DFT results

HSE06 gives zavaritskite (bismuth oxyfluoride) a high-frequency dielectric constant of 4.31, a frequency of the softest optical mode at the Brillouin-zone center of -54 cm^-1 and a maximum phonon frequency ω_max at Γ (with NAC) of 598 cm^-1. r2SCAN predicts that RbNaBe₂F₆ (P1) has a high-frequency dielectric constant of 1.82. r2SCAN gives K₂BeSe₂ (Ibam) a high-frequency dielectric constant of 3.80. HSE06 gives Li4BN2(N3) (Cmmm) a high-frequency dielectric constant of 2.68, a frequency of the softest optical mode at the Brillouin-zone center of 128 cm^-1 and a maximum phonon frequency ω_max at Γ (with NAC) of 2262 cm^-1. r2SCAN predicts that Na₂Li₂HfTe₄ (C2/m) has a high-frequency dielectric constant of 7.32, a lowest optical phonon frequency of 51 cm^-1, a maximum phonon frequency ω_max at Γ (with NAC) of 373 cm^-1, a highest principal index of refraction of 3.07 and a largest principal component of the Born dynamical charge on hafnium of 8.35 e. HSE06 predicts that hexagonal yttrium oxide (P-3m1) has a high-frequency dielectric constant of 3.90, a frequency of the softest optical mode at the Brillouin-zone center of 141 cm^-1 and a maximum phonon frequency ω_max at Γ (with NAC) of 658 cm^-1. As measured, Y2O3 (Ia-3) has an electronic permittivity of 3.7 (from n squared). r2SCAN gives Tl2HgBr4 (Pbam) a high-frequency dielectric constant of 4.76. HSE06 gives sodium bismuth titanate (R3) a high-frequency dielectric constant of 5.32, a frequency of the softest optical mode at the Brillouin-zone center of 80 cm^-1 and a maximum phonon frequency ω_max at Γ (with NAC) of 853 cm^-1. r2SCAN predicts that Li₂CdBr₄ (Pmn2₁) has a high-frequency dielectric constant of 3.04. r2SCAN gives Li2IBr (P3m1) a high-frequency dielectric constant of 3.12. r2SCAN gives YScCl₃ (C2/m) a high-frequency dielectric constant of 6.59. r2SCAN predicts that RbBiO₂ (C2/c) has a high-frequency dielectric constant of 3.71, a frequency of the softest optical mode at the Brillouin-zone center of 59 cm^-1 and a maximum phonon frequency ω_max at Γ (with NAC) of 593 cm^-1.